Simulation summary

At the r²SCAN level, Ba$_2$In$_3$GaO$_8$ (space group R-3m) shows a mean atomic volume of 15 Å³/atom.
According to r²SCAN, Mg2Rh (space group I4/mmm) has a mean atomic volume of 17 Å³/atom.